First-principles data

Q: What does HSE06@PBE give for ordered Ge₀.₇₅Si₀.₂₅O₂ (#10)?
A: The computed band gap is 4.1 eV.